Calculated properties

compound & space group & theory & N(E) within ~0.4 eV of E_F [states/eV per atom] \\
\hline
TaTiW₈ & P1̄, No. 2 & LAK & 0.487 \\